Simulation summary

Crystal	Symmetry	Functional	Shear modulus G [GPa]	Young modulus [GPa]
LuThRh₈B₈	P4̄m2	r2SCAN	98.1	260
Li₄ZnP₂	R3m	r2SCAN	45	105
Nb₆SnSb	Pm3̄	r2SCAN	63	168
Li4AgF5	C2/m	r2SCAN	27	71